{"compound": "baddeleyite-type HfO2", "system": "defect pair of a Nb atom occupying a Hf lattice site and a Sr atom occupying a Hf lattice site, charge -2, spin 1/2, about C1 symmetry, nucleus: Hf with 7 O at 2.07 to 2.26 Å, 3.43 Å from the atom with the most spin", "method": "DD-PBE0 on HSE06 geometries", "remark": "hardly checked against measurements for such a metal; the isotropic part lacks core polarization", "isotropic component of the ¹⁷⁷Hf hyperfine tensor [MHz]": 5.65, "¹⁷⁷Hf anisotropic hyperfine parameter b (A∥ = a + 2b) [MHz]": 0.18}